Calculated properties

Formula	Space group	Case	Functional	Remark	on-site magnetic moment of N in the +4 charge state, integrated over the PAW sphere [Bohr magnetons]	on-site magnetic moment of N in the 0 charge state, integrated over the PAW sphere [Bohr magnetons]
HfO4Si	I4_1/amd	point defect N_i	DFT-r2SCAN	the spin is unsure; a lower state may be missing; this charge state isn't settled	0.31	0.44